CsK(H$_{6}$TeO$_{6}$)(SO$_{4}$) (P2$_{1}$/c, No. 14)
functional: r2SCAN
mean electron mass: 1.00 electron masses